Calculated properties

gas-phase reaction PdCp(allyl) → PdCp + allyl
functional: ωB97M-V//PBE0-D3(BJ)
remark: not checked against measurements; unsure, as CCSD(T) disagrees; a structure keeps a stray imaginary mode
bond dissociation enthalpy, ΔH_298: 279.3 kJ mol⁻¹
reaction Gibbs energy, Δ_rG, at T = 298 K and p = 1 bar: 221 kJ mol⁻¹
reaction Gibbs energy, Δ_rG, at T = 500 K and p = 1 bar: 181 kJ mol⁻¹
reaction Gibbs energy, Δ_rG, at T = 700 K and p = 1 bar: 140 kJ mol⁻¹

the gas-phase reaction ZrF2Cl2 → ZrF2Cl + Cl
functional: ωB97M(2)//PBE0-D3(BJ)
remark: not checked against measurements
bond dissociation enthalpy, ΔH_298: 484.5 kJ mol⁻¹

the gas-phase reaction SiF3(NCO) → SiF3 + NCO
functional: ωB97M(2)//PBE0-D3(BJ)
remark: not checked against measurements
bond dissociation enthalpy, ΔH_298: 534.4 kJ mol⁻¹

gas-phase reaction YCp2(NHMe) → YCp2 + NHMe
functional: r²SCAN-D4//PBE0-D3(BJ)
remark: not checked against measurements
bond dissociation enthalpy, ΔH_298: 367.7 kJ mol⁻¹

gas-phase reaction Te(NiPr2)2 → Te(NiPr2) + NiPr2
functional: ωB97M-V//PBE0-D3(BJ)
remark: not checked against measurements
bond dissociation enthalpy, ΔH_298: 163.0 kJ mol⁻¹
reaction Gibbs energy, Δ_rG, at T = 298 K and p = 1 bar: 101 kJ mol⁻¹
reaction Gibbs energy, Δ_rG, at T = 500 K and p = 1 bar: 57 kJ mol⁻¹
reaction Gibbs energy, Δ_rG, at T = 700 K and p = 1 bar: 14 kJ mol⁻¹

the gas-phase reaction SeH(OiPr) → SeH + OiPr
functional: ωB97M-V//PBE0-D3(BJ)
remark: not checked against measurements
bond dissociation enthalpy, ΔH_298: 214.0 kJ mol⁻¹
reaction Gibbs energy, Δ_rG, at T = 298 K and p = 1 bar: 169 kJ mol⁻¹
reaction Gibbs energy, Δ_rG, at T = 500 K and p = 1 bar: 138 kJ mol⁻¹
reaction Gibbs energy, Δ_rG, at T = 700 K and p = 1 bar: 107 kJ mol⁻¹

gas-phase reaction Zn(SiH3)Cl → Zn(SiH3) + Cl
functional: r²SCAN-D4//PBE0-D3(BJ)
bond dissociation enthalpy, ΔH_298: 449.1 kJ mol⁻¹

the gas-phase reaction SeMe(NH2) → SeMe + NH2
functional: ωB97M(2)//PBE0-D3(BJ)
remark: not checked against measurements
bond dissociation enthalpy, ΔH_298: 246.2 kJ mol⁻¹

gas-phase reaction AsH2(vinyl) → AsH2 + vinyl
functional: ωB97M-V//PBE0-D3(BJ)
remark: not checked against measurements
bond dissociation enthalpy, ΔH_298: 296.6 kJ mol⁻¹
reaction Gibbs energy, Δ_rG, at T = 298 K and p = 1 bar: 247 kJ mol⁻¹
reaction Gibbs energy, Δ_rG, at T = 500 K and p = 1 bar: 214 kJ mol⁻¹
reaction Gibbs energy, Δ_rG, at T = 700 K and p = 1 bar: 180 kJ mol⁻¹

gas-phase reaction ZnMe(nBu) → ZnMe + nBu
functional: CCSD(T)//PBE0-D3(BJ)
remark: the same calculation in ωB97M-V missed its lab check
bond dissociation enthalpy, ΔH_298: 302.8 kJ mol⁻¹

gas-phase reaction BCl2(NH2) → BCl2 + NH2
functional: PBE0-D3(BJ)
remark: not checked against measurements
bond dissociation enthalpy, ΔH_298: 553.6 kJ mol⁻¹
ΔS(298 K, 1 bar) for the reaction: 171 J/(mol K)

gas-phase reaction Ru(CO)4(SMe2) → Ru(CO)4 + Me2S
functional: ωB97M(2)//PBE0-D3(BJ)
remark: this method missed its lab check
bond dissociation enthalpy, ΔH_298: 118.5 kJ mol⁻¹

gas-phase reaction Ga(NEt2) → Ga + NEt2
functional: ωB97M(2)//PBE0-D3(BJ)
remark: not checked against measurements
bond dissociation enthalpy, ΔH_298: 307.7 kJ mol⁻¹

gas-phase reaction Mo(CO)5(PH3) → Mo(CO)5 + PH3
functional: PBE0-D3(BJ)
remark: this method missed its lab check
bond dissociation enthalpy, ΔH_298: 145.6 kJ mol⁻¹
ΔS(298 K, 1 bar) for the reaction: 124 J/(mol K)

the gas-phase reaction AlMeCl2(C2H4) → AlMeCl2 + C2H4
functional: PBE0-D3(BJ)
remark: this method missed its lab check
bond dissociation enthalpy, ΔH_298: 47.3 kJ mol⁻¹
ΔS(298 K, 1 bar) for the reaction: 136 J/(mol K)

gas-phase reaction Ti(C5Me5)(NMe2)3 → Ti(C5Me5)(NMe2)2 + NMe2
functional: r²SCAN-D4//PBE0-D3(BJ)
remark: not checked against measurements
bond dissociation enthalpy, ΔH_298: 262.8 kJ mol⁻¹

gas-phase reaction AlEt2Cl → AlEt2 + Cl
functional: ωB97M(2)//PBE0-D3(BJ)
remark: not checked against measurements
bond dissociation enthalpy, ΔH_298: 513.9 kJ mol⁻¹

the gas-phase reaction Co(CO)2(NO)(PMe3) → Co(CO)(NO)(PMe3) + CO
functional: PBE0-D3(BJ)
remark: this method missed its lab check; the functionals disagree widely
bond dissociation enthalpy, ΔH_298: 155.8 kJ mol⁻¹
ΔS(298 K, 1 bar) for the reaction: 171 J/(mol K)

gas-phase reaction ZnEt2(CO) → ZnEt2 + CO
functional: ωB97M(2)//PBE0-D3(BJ)
remark: not checked against measurements; a ligand is only loosely held
bond dissociation enthalpy, ΔH_298: 5.5 kJ mol⁻¹

gas-phase reaction Hf(OH)2 → Hf(OH) + OH
functional: r²SCAN-D4//PBE0-D3(BJ)
remark: not checked against measurements; spin-orbit coupling is treated only roughly
bond dissociation enthalpy, ΔH_298: 548.5 kJ mol⁻¹

gas-phase reaction B(SiCl3)Cl2 → BCl2 + SiCl3
functional: ωB97M(2)//PBE0-D3(BJ)
remark: not checked against measurements
bond dissociation enthalpy, ΔH_298: 367.8 kJ mol⁻¹

gas-phase reaction Al(NH2)3 → Al(NH2)2 + NH2
functional: CCSD(T)//PBE0-D3(BJ)
remark: not checked against measurements; a structure keeps a stray imaginary mode
bond dissociation enthalpy, ΔH_298: 446.6 kJ mol⁻¹

gas-phase reaction Ta(nPr)Cl4 → TaCl4 + nPr
functional: ωB97M-V//PBE0-D3(BJ)
bond dissociation enthalpy, ΔH_298: 209.0 kJ mol⁻¹
reaction Gibbs energy, Δ_rG, at T = 298 K and p = 1 bar: 151 kJ mol⁻¹
reaction Gibbs energy, Δ_rG, at T = 500 K and p = 1 bar: 110 kJ mol⁻¹
reaction Gibbs energy, Δ_rG, at T = 700 K and p = 1 bar: 69 kJ mol⁻¹

gas-phase reaction TiF4(OMe2) → TiF4 + Me2O
functional: ωB97M-V//PBE0-D3(BJ)
remark: not checked against measurements
bond dissociation enthalpy, ΔH_298: 61.5 kJ mol⁻¹
reaction Gibbs energy, Δ_rG, at T = 298 K and p = 1 bar: 19 kJ mol⁻¹
reaction Gibbs energy, Δ_rG, at T = 500 K and p = 1 bar: -12 kJ mol⁻¹
reaction Gibbs energy, Δ_rG, at T = 700 K and p = 1 bar: -41 kJ mol⁻¹

gas-phase reaction BCl(OiPr)2 → B(OiPr)2 + Cl
functional: CCSD(T)//PBE0-D3(BJ)
remark: not checked against measurements
bond dissociation enthalpy, ΔH_298: 510.5 kJ mol⁻¹

gas-phase reaction Hf(NHMe)(OMe)3 → Hf(OMe)3 + NHMe
functional: ωB97M-V//PBE0-D3(BJ)
remark: not checked against measurements
bond dissociation enthalpy, ΔH_298: 396.4 kJ mol⁻¹
reaction Gibbs energy, Δ_rG, at T = 298 K and p = 1 bar: 338 kJ mol⁻¹
reaction Gibbs energy, Δ_rG, at T = 500 K and p = 1 bar: 295 kJ mol⁻¹
reaction Gibbs energy, Δ_rG, at T = 700 K and p = 1 bar: 253 kJ mol⁻¹

gas-phase reaction GaEt3(py) → GaEt3 + pyridine, py: pyridine
functional: ωB97M-V//PBE0-D3(BJ)
remark: this method missed its lab check
bond dissociation enthalpy, ΔH_298: 80.2 kJ mol⁻¹
reaction Gibbs energy, Δ_rG, at T = 298 K and p = 1 bar: 31 kJ mol⁻¹
reaction Gibbs energy, Δ_rG, at T = 500 K and p = 1 bar: -3 kJ mol⁻¹
reaction Gibbs energy, Δ_rG, at T = 700 K and p = 1 bar: -37 kJ mol⁻¹

gas-phase reaction Ga(OEt)3 → Ga(OEt)2 + OEt
functional: r²SCAN-D4//PBE0-D3(BJ)
remark: not checked against measurements
bond dissociation enthalpy, ΔH_298: 336.3 kJ mol⁻¹

the gas-phase reaction AlEt3(CO) → AlEt3 + CO
functional: ωB97M-V//PBE0-D3(BJ)
remark: this method missed its lab check
bond dissociation enthalpy, ΔH_298: 29.1 kJ mol⁻¹
reaction Gibbs energy, Δ_rG, at T = 298 K and p = 1 bar: -12 kJ mol⁻¹
reaction Gibbs energy, Δ_rG, at T = 500 K and p = 1 bar: -41 kJ mol⁻¹
reaction Gibbs energy, Δ_rG, at T = 700 K and p = 1 bar: -70 kJ mol⁻¹

the gas-phase reaction SrF2 → SrF + F
functional: ωB97M(2)//PBE0-D3(BJ)
remark: not checked against measurements
bond dissociation enthalpy, ΔH_298: 558.4 kJ mol⁻¹

the gas-phase reaction SiF3(OiPr) → SiF3 + OiPr
functional: r²SCAN-D4//PBE0-D3(BJ)
remark: not checked against measurements
bond dissociation enthalpy, ΔH_298: 499.6 kJ mol⁻¹

gas-phase reaction ZnEt2(PMe3) → ZnEt2 + PMe3
functional: PBE0-D3(BJ)
remark: not checked against measurements
bond dissociation enthalpy, ΔH_298: 38.3 kJ mol⁻¹
ΔS(298 K, 1 bar) for the reaction: 154 J/(mol K)